Computed values

## SiCl3F adsorbed on the (111) facet of CoSi2 with Si as the terminating layer
r²SCAN+rVV10//rev-vdW-DF2 results
remark: the same calculation in rev-vdW-DF2 missed its lab check
adsorbate binding energy (negative = attractive): -0.40 eV
formation energy referenced to gas-phase HF, SiH4, HCl and H2: -4.27 eV

## low-density a-InGaZnO4 (ρ = 5.24 g/cm³), In atom (neighbours O at 2.06, 2.07, 2.21 and 2.45 Å; H at 1.90 Å; nearest metal Zn at 2.80 Å; 1.9 Å from the defect) at an O vacancy holding one H (charge 0; as H on metal; the missing O was bonded to 1 In and 2 Zn; nearest metals Zn at 1.9 Å, In at 2.4 Å, Zn at 2.9 Å, Ga at 3.1 Å and Ga at 3.4 Å)
HSE06 on r²SCAN geometries results
remark: not checked against measurements; a learned potential made the glass; the structure isn't a minimum in HSE06; this method's Ga and In couplings were 30 to 70% too small in two measured radicals; the isotropic part lacks core polarization; this form is never the stable one in HSE06
¹¹⁵In isotropic hyperfine coupling constant: 330 MHz
smallest-magnitude principal value of the ¹¹⁵In hyperfine tensor: 316 MHz
¹¹⁵In hyperfine coupling tensor principal component (intermediate in magnitude): 318 MHz
largest-magnitude principal value of the ¹¹⁵In hyperfine tensor: 357 MHz

## aqueous cleavage of the Si-O bond of Si(C3H7)(OH)2-OSiH3 (a cluster model of a low-k film or a silane's monolayer) by OH⁻, explicit solvation by 3 further H2O, 1 mol dm⁻³ etchant, by an associative mechanism
PBE0-D3(BJ)/SMD//B3LYP-D4 results
remark: this method missed its lab check
Gibbs free energy barrier at 25 °C (largest rise from the reactants or any preceding minimum): 66.9 kJ mol⁻¹
log10 of the Eyring rate constant per bond (s⁻¹) at 25 °C and 1 M etchant: 1.1

## Cl in place of Al at the NiAl(110) / 3C-SiC(111) (Si-terminated) coincidence interface, one solute per 1.16 nm² of interface, lattice-matched at 10:14 surface cells with a 10.9° twist, mismatch strain of 1.4% and -0.6% taken up by SiC
DFT-r2SCAN results
remark: not checked against measurements; an idealized interface, with no sites tried inside the SiC
bulk-to-free-surface segregation energy of a substitutional solute, bulk NiAl to NiAl fracture surface (negative ⇒ segregation favoured): -4.12 eV

## the aqueous cleavage of the Si-Cl bond of Si(SiH3)3-Cl (a cluster model of silicon after a halogen's etch) by F⁻, 2 further explicit waters, etchant at 1 mol/L, associative path
LC-ωPBE-D3(BJ)/SMD//B3LYP-D4 results
remark: this method missed its lab check
Gibbs free energy of the reactant complex relative to the separated reactants at 25 °C: 30.4 kJ mol⁻¹
relative Gibbs energy of the intermediate adduct (25 °C, separated reactants taken as zero): -25.1 kJ mol⁻¹
Gibbs free energy change from the separated reactants to the product complex at 25 °C: -39.2 kJ mol⁻¹

## conversion of adsorbed CH3C(CH)O and adsorbed oxygen into adsorbed CH3C(C)O and adsorbed OH on Mo(321)
r²SCAN+rVV10//rev-vdW-DF2 results
remark: not checked against measurements
Δ_rE for separately adsorbed species: 0.01 eV

## CCC(CH3)CO* → CCC(CH2)CO* + H* on Ru(10-15)
rev-vdW-DF2 results
remark: not checked against measurements
Δ_rE for separately adsorbed species: -0.03 eV

## clean (111) surface of platinum, reaction RuCp2 → C10H9Ru* + H* (by C-H scission; RuCp2 = bis(cyclopentadienyl)ruthenium), 10 Pa gas pressure, 1.07 nm² cell
transition-state theory on r²SCAN+rVV10 results
remark: this method missed its lab check on sticking probabilities; a higher saddle may lie on the way; assumes that the H is carried off; crowded by its periodic images; its electronic state is in doubt; the adsorbed molecule has a nearly broken bond; with estimated vibrations
log₁₀ of the net reaction rate per surface site (s⁻¹) at 150 °C, side reactions ignored: 4.1
log₁₀ of the net reaction rate per surface site (s⁻¹) at 250 °C, side reactions ignored: 4.2
log₁₀ of the net reaction rate per surface site (s⁻¹) at 350 °C, side reactions ignored: 4.1
log₁₀ of the net reaction rate per surface site (s⁻¹) at 450 °C, side reactions ignored: 4.1

## the gas-phase dissociative ionization e⁻ + AlBr2I → AlBrI⁺ + Br + 2 e⁻
ωB97M-V//ωB97X-D3(BJ) results
remark: not checked against measurements
thermodynamic threshold (T = 0 K): 11.44 eV

## aqueous-phase scission of the silicon–nitrogen bond in Si(NH2)3-N(CH3)SiH3 (a molecular model for SiCN) by H3PO4, explicit solvation by 3 further H2O, 1 mol dm⁻³ etchant, by an associative mechanism
PBE0-D3(BJ)/SMD//B3LYP-D4 results
remark: this method missed its lab check
Gibbs free energy of the third intermediate (adduct) relative to the separated reactants at 25 °C: -58.2 kJ mol⁻¹
relative Gibbs energy of TS4 (Si-N bond breaking, 25 °C, separated reactants set to zero): -38.8 kJ mol⁻¹
Gibbs free energy change from the separated reactants to the product complex at 25 °C: -66.5 kJ mol⁻¹

## gaseous RuO2Br2, name: dibromodioxoruthenium
PBE0-D3(BJ)//ωB97X-D3(BJ) results
ΔE(singlet → triplet) excluding zero-point energy: 0.28 eV

## reaction Me-amd* → CH3CNCH3* + CH3N* on Ni/Si-terminated NiSi(111), Me-amd: N,N'-dimethylacetamidinate
harmonic transition-state theory on r²SCAN+rVV10//rev-vdW-DF2 results
remark: the same calculation in rev-vdW-DF2 missed its lab check on barriers
log10 k_fwd (s⁻¹) at 200 °C: 8.4
log10 k_fwd (s⁻¹) at 300 °C: 9.2
log10 k_fwd (s⁻¹) at 400 °C: 9.8
log10 of the site-normalized backward rate constant in s⁻¹ at unit coverages, 300 °C: 3.4

## the reaction Rh(CH3C(O)CC(CH3)O)* → Rh* + CH3C(O)CC(CH3)O* on Al/Rh-terminated RhAl(110)
optB88-vdW//rev-vdW-DF2 results
remark: this method puts whole depositions too far uphill
Δ_rE for separately adsorbed species: 0.04 eV

## fluorinated monoclinic HfO2(-111), with 18.3 F per nm², C atom (bonded to 3 H and Si; one of 3 alike) of intact adsorbed SiMe3Cl, coverage 0.76 per nm²
r²SCAN ΔSCF on r²SCAN+rVV10 geometries results
remark: its lab check passed, but had no case like this; the surface is metastable, as it has a lower form; a bond of the surface opens
C 1s XPS binding energy referred to the vacuum level of the surface before adsorption and calibrated to a single measured peak: 290.97 eV

## Si, substitutional niobium atom, charge +1, atom: Si with 3 Si at 2.42 Å and 1 Nb at 2.77 Å, 2.8 Å from the defect
r²SCAN ΔSCF results
remark: such values missed their lab check; one k-point can split like atoms by about 0.3 eV; the frozen core may make Si's shifts 10 to 20% too large
change in silicon 2p binding energy from its perfect-crystal value: 0.22 eV
initial-state contribution to the Si 2p core-level shift relative to the perfect crystal: 0.36 eV
final-state relaxation contribution to the Si 2p BE shift from the perfect-lattice value: -0.14 eV

## gas-phase reaction Zr(OtBu)4 + H2O → Zr(OH)(OtBu)3 + tBuOH
ωB97M-V//PBE0-D3(BJ) results
remark: not checked against measurements; the saddle lies below the separated products; the reactants first form a complex; the barrier from the reactants' complex may be much higher
enthalpy of activation, ΔH‡, at T = 298 K for a single step, with separated reactants as the zero of enthalpy: -13.2 kJ mol⁻¹
one-step Gibbs free energy barrier at 298 K and 1 bar relative to the separated reactants: 47 kJ mol⁻¹
one-step Gibbs free energy barrier at 500 K and 1 bar relative to the separated reactants: 88 kJ mol⁻¹
one-step Gibbs free energy barrier at 700 K and 1 bar relative to the separated reactants: 128 kJ mol⁻¹